DFT results

compound & symmetry & system & theory & remark & calculated E_g [eV] \\
\hline
Ru4SiGe3 & R3 & on the lattice of Co4SiGe3 & HSE06 & doubtful: the step to a band edge, which was taken from another method's bands, may not hold here & 0.52 \\